Calculated properties

| formula | space group | system | theory | remark | result |
|---|---|---|---|---|---|
| ZB InP | - | pair made of a P vacancy and C on the P site, in its lowest form at each charge | DD-r2SCAN | - | lowest principal value of the force dipole tensor at defect charge q = 0 (positive when it dilates the crystal) -19.0 eV; intermediate eigenvalue of the elastic dipole tensor in charge state 0 (positive for lattice expansion) -12.4 eV; highest principal component of the elastic dipole tensor, P_max (charge state 0, positive for expansion of the host) -9.1 eV |
| Rh(acac)(cod) adsorbed on Rh(111) precovered with 11.4 Al per nm² | - | 1.57 nm² cell, acac: acetylacetonate, cod: 1,5-cyclooctadiene | RPBE//rev-vdW-DF2 | the same calculation in rev-vdW-DF2 missed its lab check on clean surfaces; a bond is so stretched that an adsorbate may be little more than its pieces; the layer has a lower arrangement that the search missed; the search may have missed a lower arrangement of the layer; it binds differently on the clean surface | adsorption energy penalty vs. the clean surface (positive = weaker binding) -2.32 eV |
| interstitial Ni in amorphous MgAl2O4 | - | charge +1, mean over cells | PBEsol on r2SCAN geometries | not checked against measurements; a learned potential made the glass | energy barrier to migrate 10 Å from the most stable site 1.66 eV |
| amorphous HfO2 slab bearing 6.7 OH per square nanometer of surface | - | band of the Hf-O stretch of O bonded to Hf and Mo (mixed with the Mo-O stretch of OH bonded to Hf and Mo; Hf-O stretch of OH bonded to Hf and Mo; the higher in wavenumber of 2 such; one mode per cell) at the reacting site after the step O-H* + MoO2Cl2 → O-MoO2Cl* + HCl, 1.2 nm² cell | r2SCAN+rVV10 | such values missed their lab check in r2SCAN+rVV10; one small patch, and a learned potential made the glass; the product may have lower forms | harmonic frequency 559 cm-1; harmonic band position after H → D exchange 533 cm-1 |
| amorphous indium gallium zinc oxide (In:Ga:Zn = 3:2:1 in atomic ratio) with interstitial hydrogen | - | 174-atom sample no. 3, Fermi level at the conduction band minimum, against ½H2 | HSE06 (relaxed in HSE06) | a learned potential made the glass; not checked against measurements; includes a lasting rearrangement of the glass | E_form at the most stable site (OH beside 2 trapped e⁻, q = -1) 0.48 eV |
| ZrO2(-111) (monoclinic, clean surface) | - | ordered monolayer of the carboxylic acid C12H22O2 (R-COOH → RCOO* + H*, R = undec-10-enyl, H* on a surface anion) | rev-vdW-DF2 | this kind of calculation missed its lab check | packing density with the lower energy per molecule (2.25 vs. 4.51) 2.25 molecules/nm² |
| gaseous MoO2H(iPr-amd) | - | name: (N,N'-diisopropylacetamidinato)hydridodioxomolybdenum | ωB97M-V without VV10//ωB97X-D3(BJ) | not checked against measurements | mean static electronic polarizability volume α′ 23.4 Å³ |
| reactant complex (RC) of the protolysis In(NH2)2Cl(g) + NH3(g) → In(NH2)3(g) + HCl(g) | - | singlet | ωB97X-D3(BJ) | - | S − ΣS(free reactants) at 298 K, 1 bar -135.6 J/(mol K); Hirshfeld partial charge summed over the first reactant's atoms -0.26 e |
| monoclinic Ga2O3 | - | Mo on the Ga site, charge 0, spin 3/2, on the Ga site with 6 O at a mean 2.00 Å, about Cs symmetry, nucleus: Ga with 4 O at 1.82 to 1.86 Å, 3.37 Å from the atom with the most spin, mean of 2 alike | DD-PBE0 on HSE06 geometries | the isotropic part lacks core polarization | ⁶⁹Ga isotropic hyperfine coupling 20.6 MHz; Ga-69 dipolar hyperfine constant A_dip (A∥ = A_iso + 2A_dip) 0.90 MHz |
| Si3N4 | P63/m | cleavage along a (10-10) plane decorated with H interstitials, β-Si3N4-type structure, 4.53 H per nm² or 1 per primitive cell of the plane, neutral cell, cut between atomic planes 1.24 Å apart, with Si outermost on both sides | PBEsol on rescaled r2SCAN geometries | not checked against measurements; may be of another magnetic state; the guest affects this cut only indirectly | change in rigid work of separation per H atom relative to the pure crystal -0.03 eV; maximum traction under rigid separation (estimated at the r2SCAN peak-traction opening) 53.8 GPa; relative shift of the maximum traction from the pure-crystal value, estimated at the opening of maximum traction in r2SCAN -0.1 % |
| the gas-phase ion-pair formation e⁻ + LaCl2(NEt2) → LaCl2⁻ + NEt2⁺ (rearranged) + e⁻ | - | - | CCSD(T)//ωB97X-D3(BJ) | not checked against measurements | thermochemical reaction threshold ΔE(0 K) 7.50 eV |
| adsorbed SiH2I2 → adsorbed SiH2I + adsorbed I on Co/Si-terminated CoSi(100) bearing 2.6 acac ligands per nm² | - | 1.56 nm² cell, acac: acetylacetonate | rev-vdW-DF2 | this method missed its lab check on clean surfaces' barriers | transition-state energy referenced to the vapour-phase reactant -0.85 eV |